First-principles data

When ordered Zn$_{0.5}$Hg$_{0.5}$Se$_{0.5}$Te$_{0.5}$ (P3m1) (+1.5% (001) biaxial strain) is calculated with PET-OMAD-S (machine-learned potential), the volume is 29 Å³ per atom.